DFT results

PBEsol run on Ta2CN (space group #156), (11-20) surface, 4.8 Å film finished: calculated band gap E_g = 0.00 eV